Computed values

PrFe4P12 [Im-3]
functional: MS2
elastic constant C33: 342 GPa
elastic constant C44: 122 GPa
elastic constant C66: 122 GPa

alpha-anhydrous beryllium sulfate, on the r2SCAN structure
functional: AFQMC
cohesive energy: 4.92 eV per atom